{"formula": "Sr₆Co₅O₁₅", "sg": "C2", "case": "(001) slab, terminated by 2 O, with Sr beneath, from the bulk band edges", "xc": "r²SCAN+U", "IP [eV]": 4.87}
{"formula": "Zn₅Te₄Se", "sg": "P3m1", "case": "(112̄0) slab, Zn₅Te₄Se-terminated, with Zn₅Te₄Se beneath, from the bulk band edges", "xc": "r²SCAN+rVV10", "IP [eV]": 5.21}